compound & system & theory & remark & result \\
\hline
the aqueous cleavage of the Si-N bond of SiF3-N(SiH3)2 (a cluster model of silicon nitride) by acid hydrolysis with H3O⁺ & 6 further explicit waters, etchant at 1 mol/L, associative path & ωB97M-V/SMD//B3LYP-D4 & this method missed its lab check; probably too high, as the hydronium must stay beside the bond & free energy of the pre-reaction complex with respect to the isolated reactants at 25 °C 31.6 kJ/mol; relative Gibbs energy of TS1 (Si-O formation, 25 °C, separated reactants taken as zero) 37.9 kJ/mol; free energy of intermediate 1 (adduct) at 25 °C with respect to the separated reactants 20.9 kJ/mol; ΔG of the second intermediate vs. separated reactants (adduct, 25 °C) 23.8 kJ/mol; TS3 free energy referenced to the free reactants (H transfer, 25 °C) 35.2 kJ/mol; Gibbs energy ΔG at 25 °C of the third intermediate (an adduct) referenced to infinitely separated reactants 12.1 kJ/mol \\
H$_{3}$O⁺-mediated Si–Ge bond hydrolysis in Si(GeH$_{3}$)$_{3}$–GeH$_{3}$ (SiGe cluster model) in aqueous solution & 3 further explicit waters, etchant at 1 mol/L, direct path with no adduct & LC-ωPBE-D3(BJ)/SMD//B3LYP-D4 & this method missed its lab check; probably too high, as the hydronium must stay beside the bond & free energy of the pre-reaction complex with respect to the isolated reactants at 25 °C 29.0 kJ/mol; Gibbs free energy of the transition state (Si–O formation, Si–Ge cleavage, 2 H transfers) relative to the separated reactants at 25 °C 204.3 kJ/mol; ΔG(separated reactants → product complex) at 25 °C 12.9 kJ/mol \\
cleavage of the Ti–O bond by H$_{3}$PO$_{4}$ in water for the Ti(OH)$_{3}$-OTi(OH)$_{3}$ cluster model of TiO$_{2}$ & 2 further explicit waters, etchant at 1 mol/L, a path on which the metal first binds the new group & ωB97M-V/C-PCM//B3LYP-D4 & this method missed its lab check; includes the metal's uptake of water; the metal may hold too few waters; forms with a further bridge, which can be much lower, were left out & free energy of the pre-reaction complex with respect to the isolated reactants at 25 °C -26.0 kJ/mol; relative Gibbs energy of TS1 (Ti-O formation, 25 °C, separated reactants taken as zero) -30.7 kJ/mol; Gibbs free energy of the intermediate (bond intact, new non-water ligand on the metal) relative to the separated reactants at 25 °C -47.1 kJ/mol; free energy of the second transition state (Ti–O bond breaking) relative to the isolated reactants at 25 °C 3.9 kJ/mol; ΔG(separated reactants → product complex) at 25 °C -21.5 kJ/mol \\
the aqueous cleavage of the Si-F bond of Si(SiH3)3-F (a cluster model of silicon after a halogen's etch) by acid hydrolysis with H3O⁺ & 2 further explicit waters, etchant at 1 mol/L, direct path with no adduct & DLPNO-CCSD(T)/CBS//B3LYP-D4 plus ωB97M-V/SMD solvation & this method missed its lab check; probably too high, as the hydronium must stay beside the bond & free energy of the pre-reaction complex with respect to the isolated reactants at 25 °C 33.2 kJ/mol; free energy of activation (ΔG‡) measured from the separate reactants for Si-F bond rupture accompanied by Si-O bond formation and hydrogen transfer at 25 °C 89.3 kJ/mol; ΔG(separated reactants → product complex) at 25 °C 72.0 kJ/mol \\
F⁻(aq) with NH$_{4}$⁺(aq) cleaving the Si-Si bond of Si(OH)$_{2}$-Si on an edge of a ten-atom silicon cluster capped with H modelling a (100) surface & 3 further explicit waters, etchant at 1 mol/L, its parts already together, associative path & PBE0-D3(BJ)/SMD//B3LYP-D4 & this method missed its lab check & free energy of the pre-reaction complex with respect to the isolated reactants at 25 °C 2.4 kJ/mol; relative Gibbs energy of TS1 (Si-F formation, 25 °C, separated reactants taken as zero) 37.8 kJ/mol; free energy of intermediate 1 (adduct) at 25 °C with respect to the separated reactants 26.6 kJ/mol; relative Gibbs energy of TS2 (Si-Si cleavage, 25 °C, separated reactants = 0) 33.1 kJ/mol; free energy of intermediate 2, with the bond cleaved and a new group on the centre, relative to the isolated reactants at 25 °C 17.6 kJ/mol; TS3 free energy referenced to the free reactants (H transfer, 25 °C) 24.8 kJ/mol \\
aqueous oxidation of the Ge-Ge bond of Ge(OGeH3)2(GeH3)-GeH3 (a cluster model of germanium under its native oxide) by HO2⁻ & 3 further explicit waters, etchant at 1 mol/L, multistep oxidation & ωB97M-V/SMD//B3LYP-D4 & this method missed its lab check & free energy of the pre-reaction complex with respect to the isolated reactants at 25 °C 19.1 kJ/mol; free energy of the adduct intermediate relative to the isolated reactants at 25 °C 14.4 kJ/mol; Gibbs energy at 25 °C of the 2nd TS (forming bond Ge–O, breaking bonds Ge–Ge and O–O) minus that of the separated reactants 74.4 kJ/mol; ΔG(separated reactants → product complex) at 25 °C -364.6 kJ/mol \\
cleavage of the Al–N bond by HF in water for the AlF$_{2}$(H$_{2}$O)-NHAl(OH)$_{2}$(H$_{2}$O) cluster model of AlN & 3 further explicit waters, etchant at 1 mol/L, a path on which the metal first binds the new group & r2SCAN-D4/SMD//B3LYP-D4 & this method missed its lab check; includes the metal's uptake of water; the metal may hold too few waters; forms with a further bridge, which can be much lower, were left out & free energy of the pre-reaction complex with respect to the isolated reactants at 25 °C -28.3 kJ/mol; relative Gibbs energy of TS1 (Al-F formation, 25 °C, separated reactants taken as zero) -3.6 kJ/mol; Gibbs free energy of the intermediate (bond intact, new non-water ligand on the metal) relative to the separated reactants at 25 °C -49.2 kJ/mol; ΔG(separated reactants → TS2) for Al–N bond cleavage with transfer of hydrogen at 25 °C -2.6 kJ/mol; ΔG(separated reactants → product complex) at 25 °C -110.8 kJ/mol \\
GeH(OH)$_{2}$-GeH$_{3}$ + ClO⁻ reaction (aqueous Ge-Ge oxidation, cluster model of Ge) & 3 further explicit waters, etchant at 1 mol/L, multistep oxidation & ωB97M-V/SMD//B3LYP-D4 & this method missed its lab check & free energy of the pre-reaction complex with respect to the isolated reactants at 25 °C 22.8 kJ/mol; free energy of the adduct intermediate relative to the isolated reactants at 25 °C 33.7 kJ/mol; Gibbs energy of the second transition state relative to the separated reactants (Ge-O forms, Ge-Ge breaks and O-Cl breaks, 25 °C) 87.5 kJ/mol; ΔG(separated reactants → product complex) at 25 °C -343.1 kJ/mol \\
cleavage of the Al–N bond by HCl in water for the AlF$_{2}$(H$_{2}$O)-NHAl(OH)$_{2}$(H$_{2}$O) cluster model of AlN & 3 further explicit waters, etchant at 1 mol/L, its parts already together, a path on which the metal first binds the new group & r2SCAN-D4/SMD//B3LYP-D4 & this method missed its lab check; includes the metal's uptake of water; the metal may hold too few waters; forms with a further bridge, which can be much lower, were left out & free energy of the pre-reaction complex with respect to the isolated reactants at 25 °C -40.0 kJ/mol; first transition-state free energy with respect to infinitely separated reactants (aluminum–chlorine bond formation and hydrogen transfer, 25 °C) -4.7 kJ/mol; Gibbs free energy of the intermediate (bond intact, new non-water ligand on the metal) relative to the separated reactants at 25 °C -25.8 kJ/mol; free energy of the second transition state (Al–N bond breaking) relative to the isolated reactants at 25 °C 29.7 kJ/mol; ΔG(separated reactants → product complex) at 25 °C -80.0 kJ/mol \\
oxidation of the Si–H bond in SiH$_{3}$-H by H$_{2}$SO$_{5}$ in aqueous solution & 3 further explicit waters, etchant at 1 mol/L, its parts already together, one-step oxidation & DLPNO-CCSD(T)/CBS//B3LYP-D4 plus ωB97M-V/SMD solvation & this method missed its lab check & free energy of the pre-reaction complex with respect to the isolated reactants at 25 °C 27.3 kJ/mol; Gibbs free energy of activation relative to the separated reactants at 25 °C (Si–O and H–O forming, Si–H and O–O breaking, 2 H transferred) 126.2 kJ/mol; ΔG(separated reactants → product complex) at 25 °C -417.6 kJ/mol \\
cleavage of the Ge–O bond by HF in water for the Ge(OH)$_{3}$-OGe(OH)$_{3}$ cluster model of GeO$_{2}$ & 1 further explicit water, etchant at 1 mol/L, associative path & PBE0-D3(BJ)/SMD//B3LYP-D4 & this method missed its lab check & free energy of the pre-reaction complex with respect to the isolated reactants at 25 °C 11.2 kJ/mol; first transition-state free energy with respect to infinitely separated reactants (germanium–fluorine bond formation and hydrogen transfer, 25 °C) 37.5 kJ/mol; free energy of intermediate 1 (adduct) at 25 °C with respect to the separated reactants 25.5 kJ/mol; ΔG of the second intermediate vs. separated reactants (adduct, 25 °C) 10.9 kJ/mol; ΔG(TS3, 2 H transfers) vs. separated reactants at 25 °C 35.3 kJ/mol; Gibbs energy ΔG at 25 °C of the third intermediate (an adduct) referenced to infinitely separated reactants 16.3 kJ/mol \\
the aqueous cleavage of the Si-C bond of SiF3-C≡CH (a cluster model of a low-k film, as made or after a plasma) by water & 3 further explicit waters, in pure water, associative path & DLPNO-CCSD(T)/CBS//B3LYP-D4 plus ωB97M-V/SMD solvation & this method missed its lab check & free energy of the pre-reaction complex with respect to the isolated reactants at 25 °C 24.2 kJ/mol; free energy of intermediate 1 (adduct) at 25 °C with respect to the separated reactants 13.1 kJ/mol; ΔG of the second intermediate vs. separated reactants (adduct, 25 °C) 12.6 kJ/mol; Gibbs energy of the third transition state relative to the separated reactants (Si-C breaks and 2 H transfers, 25 °C) 93.6 kJ/mol; ΔG(separated reactants → product complex) at 25 °C -46.2 kJ/mol \\